| Crystal | Case | Theory | Remark | Fermi energy, from the orthorhombic HfO2 VBM, at which charge states +1 and 0 are equally stable [eV] | Fermi energy, from the orthorhombic HfO2 VBM, at which charge states 0 and -2 are equally stable [eV] |
|---|---|---|---|---|---|
| vacant O site near the interface of orthorhombic-phase HfO2(100) on amorphous SiO2 | 4.5 Å into orthorhombic HfO2 from interface 1, site bonded to 3 Hf | HISS | one site in one model; the same calculation in HSE06 missed its lab check | 4.89 | 6.12 |